With LDA+U, we obtain for tetragonal LuAgS2 (I41md) a mh* (harmonic average over directions) of 0.531 mₑ. With EAM (force field), we obtain for rhombohedral Ta4Co7Ag (R-3m) (-1% uniaxial strain along [1-100]) an energy difference ΔE with respect to the unstrained lattice of 0.740 meV per atom and an axial stress under uniaxial loading (tensile positive) of -1.729 GPa. With PET-OMat-S (machine-learned potential), we obtain for tetragonal CrTi2NbN4 (I-4m2) a lowest zone-center optical phonon frequency (negative if imaginary) of -46.45 1/cm. With MS-B86bl, we obtain for hexagonal PdIrNi2Ge2 (P-6m2) a mean atomic volume of 13 A^3/atom.